Calculated properties

r2SCAN+rVV10 gives orthorhombic LiIn2Al3S8 [Imm2] a mass per unit volume of 3.48 g/cm3, a formation energy with respect to competing phases of 38 meV/atom and a cohesive energy of the solid of 4.17 eV per atom.
Boltzmann equation in PET-MAD, on a structure that the potential relaxed and DFT didn't gives trigonal LaMgIO6 [P312] (temperature: 300) a fractional contribution of the wave-like channel to κph at T = 300 K from the BTE using a machine-learning potential (MLP) of 2.60 %, a fraction of the scattering of heat-carrying phonons arising from four-phonon (4ph) processes at 300 K in a Boltzmann transport calculation with a machine learning interatomic potential (MLIP) of 6.6 %, a phonon mean free path at 50% cumulative lattice thermal conductivity at 300 K (BTE, machine-learning potential) of 35.8 nm, a MLIP lattice thermal conductivity in the a direction at 300 K from the phonon BTE of 7.52 W m-1 K-1, a lattice contribution to the thermal conductivity along b at 300 K (Boltzmann transport, ML interatomic potential) of 7.52 W m-1 K-1 and a c-axis κ_lat at 300 K from Boltzmann transport with a machine-learned force field of 6.63 W m-1 K-1.